| Compound | Symmetry | Case | Functional | E_vac − EF [eV] | observed |
|---|---|---|---|---|---|
| rutile VO2 | No. 136 | (1 0 0) facet, 4.5 Å film | PW91 | 5.4 | VO2 (P21/c): work function = 4.81 eV |
| InTe | - | (110) slab, about 13 Å thick, with Pb for the outermost In | PBEsol | 4.1 | - |
| β-MnB | - | (0 0 1) facet, 8.1 Å film | PBEsol | 4.9 | - |
| TaW | Cmmm | (010) surface, 11.5 Å film | PBE | 4.8 | - |
| gray antimony (Sb) | - | (11-20) facet, 17.5 Å film | PBE | 4.3 | Sb (R-3m): work function = 4.5 eV |
| Fe2CoNi | P4/mmm | (110) surface, 8.2 Å film | PBE | 4.7 | - |
| AgAl | P-3m1 | (10-10) surface, 5.1 Å film | r²SCAN | 4.4 | - |
| HfTa2C3 | - | (001) slab, about 10 Å thick ({110} on the underlying cubic axes), with W for the outermost Ta | r²SCAN | 4.7 | - |
| Al | - | (110) film, about 10 Å thick, with Ni for the outermost Al | PBEsol | 4.6 | - |
| In | Im-3m | (001) surface, 11.4 Å film | PBE | 3.8 | In (tetragonal, I4/mmm): work function = 4.12 eV |
| Mg2Ag5 | No. 12 | (0 0 1) facet, 13.2 Å film | PBE | 4.1 | - |
| YScAs2 | No. 123 | (1 1 0) facet, 8.4 Å film | PBE+SOC | 3.9 | - |